CaMg5As4 (P-3m1), indium at the magnesium position (In(Mg)) (site 1 of 3), 1 out of 35
functional: r²SCAN+D4
remark: doubtful: the moment doesn't fit the electron count, so bands are partly filled on this k-mesh
total spin moment m_s of the cell: 0.598 μ_B
maximum atom-resolved spin moment: 0.155 μ_B

gadolinium titanate (Fd-3m), tantalum at the titanium position (Ta(Ti)), 1 out of 8
functional: DFT (PBEsol)
remark: doubtful
total spin moment m_s of the cell: 55.21 μ_B
maximum atom-resolved spin moment: 6.813 μ_B

In2Ga2AsSb3 (Pm), tellurium at the antimony position (Te(Sb)) (site 3 of 3), 1 out of 12
functional: HSE06 hybrid DFT
remark: doubtful
total spin moment m_s of the cell: 0.000 μ_B
maximum atom-resolved spin moment: 0.000 μ_B

cubic double perovskite strontium aluminum niobate, molybdenum at the aluminum position (Mo(Al)), 1 out of 4
functional: DFT (PBEsol)
total spin moment m_s of the cell: 3 μ_B
maximum atom-resolved spin moment: 1.280 μ_B